Q: What does WC give for the (110) surface of Hf3Pd5 (P4/mmm) (9.6 Å film)?
A: The work function is 4.00 eV.

Task: estimate the HSE06 hybrid DFT result for the Fe3PtNi3(100) surface (No. 107) (3.8 Å film) (remark: doubtful: the cell's symmetry or starting geometry may have kept it from a lower structure).
Answer: work function 3.94 eV

Task: estimate the r²SCAN+D3(BJ) result for the Sc5ZrAu4(101) surface (No. 123) (9.8 Å film).
Answer: work function 3.75 eV

Q: What does TM give for the AgAl3(100) surface (No. 129) (5.7 Å film)?
A: The work function is 4.13 eV.

Task: estimate the HSE06 hybrid DFT result for the (101) surface of MgSc4Al5 (P4/mmm) (12.5 Å film).
Answer: work function 3.65 eV

Task: estimate the HISS result for the (10-10) surface of Ca3NiAl3Si2 (P-62m) (17.7 Å film).
Answer: work function 3.08 eV

Task: estimate the DFT (PBEsol) result for the Mg3TiRh4(10-10) surface (No. 166) (3.8 Å film).
Answer: work function 3.98 eV

Q: What does r2SCAN meta-GGA give for the Ca2O2Cl3(010) surface (No. 12) (10.0 Å film)?
A: The work function is 6.03 eV.

Task: estimate the DFT (PBEsol) result for a (001) film of Ag4Cu5 (about 12 Å thick ({531} on the underlying cubic axes)).
Answer: work function 4.25 eV

Task: estimate the OFR2 result for the WHg2TlF6(010) surface (No. 71) (7.8 Å film).
Answer: work function 3.56 eV

Q: What does DFT (PBEsol) give for a (110)-oriented slab of CuGeP2 (about 8 Å thick (on the ordered crystal's own axes), with As for the outermost P)?
A: The work function is 4.91 eV.

Q: What does HSE06 hybrid DFT give for the (110) surface of Zr2AgIn (P4/mmm) (4.4 Å film)?
A: The work function is 3.89 eV.

Task: estimate the r2SCAN meta-GGA result for the Au5Sn4(001) surface (No. 87) (4.1 Å film).
Answer: work function 4.32 eV

Q: What does HSE06 hybrid DFT give for the Sn4S5(001) surface (No. 87) (5.5 Å film)?
A: The work function is 4.72 eV.

Q: What does r²SCAN+D3(BJ) give for the BaIn2Ir4Sn4(001) surface (No. 121) (9.6 Å film)?
A: The work function is 4.47 eV.

Q: What does DFT (PBEsol) give for the MgNi3(0001) surface (No. 194) (8.2 Å film)?
A: The work function is 4.47 eV.

Q: What does r2SCAN meta-GGA give for the Sc2Pt2Ga(100) surface (No. 71) (8.5 Å film)?
A: The work function is 4.19 eV.

Q: What does DFT (PBEsol) give for the (110) surface of TiMoGe4 (F222) (8.5 Å film)?
A: The work function is 4.26 eV.

Task: estimate the MVS result for the CaYTeSe(11-20) surface (No. 160) (8.4 Å film).
Answer: work function 2.60 eV

Q: What does r²SCAN+rVV10 give for the NiSn(10-10) surface (No. 191) (10.6 Å film)?
A: The work function is 4.57 eV.

Task: estimate the r²SCAN+SOC result for the Cu2SiSe4(101) surface (No. 121) (18.9 Å film).
Answer: work function 5.67 eV

Q: What does DFT (PBEsol) give for the Cu3Sn(111) surface (No. 221) (8.8 Å film)?
A: The work function is 4.67 eV.

Q: What does vdW-DF-C09 give for the (100) surface of Zr2TaSi2 (P4/mbm) (6.8 Å film)?
A: The work function is 3.42 eV.

Q: What does DFT-LDA give for the IrAl6Si2(10-10) surface (No. 189) (11.5 Å film)?
A: The work function is 3.89 eV.